Calculated properties

| crystal | symmetry | theory | theoretical direct gap E$_{g}$,dir [eV] |
|---|---|---|---|
| InGaSe2 | P63mc | HSEsol | 1.122 |